DFT results

Calculations on Sn4Te2SeS (space group P2/m) with r²SCAN+rVV10 yield an intensity reflection coefficient at 450 nm of 68 %, an intensity reflection coefficient at 550 nm of 68 %, an intensity reflection coefficient at 633 nm of 70 % and an intensity reflection coefficient at 650 nm of 69 %.